When AuIn₃La₃Pt₂ (P6̄2m) is calculated with PET-MAD-S 1.6 (machine-learned potential), the volume is 24.3 Å³ per atom. When Ba₂Cu₂O₃ (C2/m) is calculated with MACE-MPA-0 (machine-learned potential), the lowest optical phonon at the zone centre (negative if imaginary) is 48.99 cm⁻¹. We ran PBEsol on a Ca₅Ga(110) slab (P4/mmm) (5.3 Å thin film) and found that its density of states within about 0.2 eV of the Fermi level is 1.075 states/eV per atom. We ran r2SCAN+SOC on a neutral titanium vacancy (site 3 of 4) in Al₂C₃Ti₄W (R3m) (40 atoms per supercell) and found that its density of states within about 0.4 eV of the Fermi level is 0.451 states/eV per atom. We ran HSE06 on a CaF₆GaLi(112̄0) slab (P312) (10.2 Å thin film) and found that its computed smallest direct gap is 7.571 eV. When an AlAs₃B₂(100) slab (I4̄m2) (7.1 Å thin film) is calculated with HSE06 (remark: doubtful: it includes the strain energy of another functional's geometry), the surface energy is 1.02 J/m². We ran HSE06 on the (010) surface of ZrSSe (Pnma) (5.8 Å film) and found that its mean distance to the nearest neighbour is 2.560 Å, its distance between the film's outermost nuclei is 4.522 Å and its shortest distance between two atoms is 2.499 Å. We ran optB88-vdW on neutral antisite selenium on the tungsten sublattice (next to 6 S) in MoSSe₃W (P6̄m2) (36-atom supercell, referenced to the pure elements) (remark: doubtful: it includes the strain energy of another functional's geometry) and found that its formation energy is 5.47 eV. When a manganese-for-indium substitution (11-fold site) in In₃Ni₂ (P3̄m1) (site fraction 1/18) is calculated with HISS, the spin polarisation near the Fermi level is -0.68 %, the net spin moment of the cell is 4.604 μB and the largest spin moment on one atom is 4.504 μB. We ran SG4 on a neutral Si-on-Sn antisite (site 3 of 5) in Si7Ge2Sn5 (P1) (42-atom cell) and found that its computed gap between filled and empty levels is 0.000 eV. When the (100) surface of D022 NbAl3 (I4/mmm) (9.6 Å film) is calculated with r2SCAN+rVV10, the work function is 4.45 eV. When Mg2HgZnSe4 (I-42m) is calculated with PBEsol, the elastic constant C13 is 45.79 GPa, the elastic constant C33 is 64.79 GPa, the elastic constant C44 is 23.66 GPa, the Poisson's ratio (Hill average) is 0.354, the longitudinal speed of sound in a polycrystal is 3.862 km/s and the transverse speed of sound in a polycrystal is 1.836 km/s.